InGaZnO4 in the amorphous state, O atom (bonded to 2 Ga and 1 Zn; 2.72 Å from the defect) at an O vacancy holding one H (charge -1; as H on metal; the missing O was bonded to 2 Ga and 1 Zn; nearest metals Ga at 1.9 Å, Zn at 2.5 Å, Ga at 2.9 Å, Ga at 3.1 Å and In at 3.6 Å) by HSE06 on r2SCAN geometries (remark: such values missed their lab check; a learned potential made the glass; metals trap two of the electrons, and in HSE06 such forms are almost never as stable as charge +1; includes a lasting rearrangement of the glass) -> C_Q(¹⁷O) 6.23 MHz